Simulation summary

InGaAl5P7 in R3m, neutral Al vacancy (site 2 of 5), 42-atom cell by HSE06 (remark: doubtful) -> calculated largest eigenvalue gap in the neighborhood of the Fermi level 1.093 eV, total magnetic moment per cell 1 μB, highest spin magnetic moment among all atomic sites 0.110 μB
Sc4Cu3Ag3 in Amm2 by HISS -> average DOS within approximately ±0.4 eV of the Fermi level 0.436 states/eV per atom, excess enthalpy over a mechanical mixture of I4/mmm Sc2Ag3 and I4/mmm Sc2Cu3 22.34 meV per atom
RuCo4Al5 (110) surface in No. 123, t_film = 8.1 Å by HSEsol (remark: doubtful: it includes the strain energy of another functional's geometry) -> surface energy 2.73 J m⁻²
Ca2RhZn3, (10-10) surface slab, ~9 Å thick, indexed on the ordered crystal's axes, outermost Ca replaced by Y by PBEsol -> workfunction 3.07 eV
Ba5Sb2O2 in C2/m by r²SCAN -> volume 34.2 Å^3/atom
Be4CoAl in No. 216, V_Co⁰ center, 48 atoms per supercell by TM (remark: doubtful: the moment doesn't fit the electron count, so bands are partly filled on this k-mesh) -> total magnetic moment per cell 0.555 μB, highest spin magnetic moment among all atomic sites 0.076 μB
YScAl2N4 (11-20) surface in No. 160, t_film = 6.2 Å by rev-vdW-DF2 -> electron affinity (EA) 2.61 eV
Rb2CaCl2I2 in No. 139, V_Cl⁰ center, 35-atom cell, μi = μi(pure element) by PBEsol -> defect formation energy 4.44 eV
Pb3ZnSTeSe2 in No. 38 by PET-OMAD-S (machine-learned potential) -> bulk modulus K 29 GPa
BeSiAs2 in No. 31 by PBEsol0 -> volume 18.5 Å^3/atom
ZrMnPt2 in No. 123, V_Mn⁰ center, 32-atom cell, μi = μi(pure element) by PBEsol -> defect formation energy 1.08 eV
NbSn2TeS3Se2 in Cm by rev-vdW-DF2 (remark: doubtful: it includes the strain energy of another functional's geometry) -> excess enthalpy over a mechanical mixture of C2/m NbSn2S4Se2 and C2/m NbSn2Te4Se2 -3.822 meV per atom
FrCrSe2 in No. 160 by r²SCAN -> formation energy from the elements -1.00 eV/atom
Sr10Si10O in No. 12, Ba_Sr center (14-fold site), 1/20 substitution by r2SCAN+D3(BJ)+SOC -> average DOS within approximately ±0.4 eV of the Fermi level 0.283 states/eV per atom
chromium monogermanide (CrGe), (10-10) surface slab, t ≈ 12 Å, outermost Ge atoms replaced with Ga by HISS -> workfunction 4.17 eV
6R-tantalum diselenide, Co_Ta center (site 2 of 2), 1/8 substitution by r²SCAN -> average DOS within approximately ±0.4 eV of the Fermi level 0.359 states/eV per atom
ScZrP2 in No. 166 by PET-OMAD-S (machine-learned potential) -> volume 17.9 Å^3/atom
Cd4SiGeSe8 in No. 38 by HSEsol -> optical transition energy (median) 5.824 eV
LaFeCN in No. 129 by N12-SX -> calculated E_gap 0.00 eV
Ca2CdI6 in No. 12, freestanding sheet, N = 2 layers by rVV10 -> energy of cleavage 0.25 J m⁻²
Y4Ag3Zn (110) surface in No. 123, t_film = 7.5 Å by r2SCAN+D3(BJ) (remark: doubtful: it includes the strain energy of another functional's geometry) -> surface energy 1.32 J m⁻²
Au2Al (001) surface in No. 62, t_film = 8.9 Å by HSE06 (remark: doubtful) -> workfunction 4.69 eV
HfFe6Zn6 in No. 12, V_Zn⁰ center (site 3 of 3), 26 atoms per supercell by HISS -> average DOS within approximately ±0.4 eV of the Fermi level 0.319 states/eV per atom, spin polarization ratio near the Fermi energy -0.06 %, total magnetic moment per cell 32.52 μB, highest spin magnetic moment among all atomic sites 3.121 μB
Ir2ZnAl in P4/mmm by r2SCAN+D3(BJ)-ATM -> average DOS within approximately ±0.4 eV of the Fermi level 0.266 states/eV per atom
Y2PdCuAl4 (010) surface in No. 38, t_film = 8.5 Å by r²SCAN -> average DOS within approximately ±0.2 eV of the Fermi level 0.541 states/eV per atom
SnIrPtO6 in No. 8 by SevenNet-0 (machine-learned potential) (remark: doubtful: it includes the strain energy of another functional's geometry) -> excess enthalpy over a mechanical mixture of C2/m SnPt2O6 and C2/m SnIr2O6 -2.018 meV per atom
In5P3S3 in No. 6, Zn_In center (next to 1 P and 3 S), 1/15 substitution by r2SCAN+rVV10 (remark: doubtful: it includes the strain energy of another functional's geometry) -> ΔE_sub 0.87 eV
Sr2PtSn6 in P-3m1 by LDA (remark: doubtful: it includes the strain energy of another functional's geometry) -> formation energy from the elements -0.56 eV/atom
AgSn2InTe4 in P2/m by rev-vdW-DF2 -> average DOS within approximately ±0.4 eV of the Fermi level 0.379 states/eV per atom
TaMo15 in No. 221, V_Mo⁰ center (site 1 of 4), 32 atoms per supercell by HSE03 -> average DOS within approximately ±0.4 eV of the Fermi level 0.522 states/eV per atom
Pd8Te, (110) film, about 12 Å thick, with Pt for the outermost Pd by r²SCAN -> workfunction 5.63 eV
Ga2AlAs3 in No. 156, Al_As⁰ center (site 5 of 6), 36-atom cell, μi = μi(pure element) by r²SCAN (remark: doubtful) -> defect formation energy 2.77 eV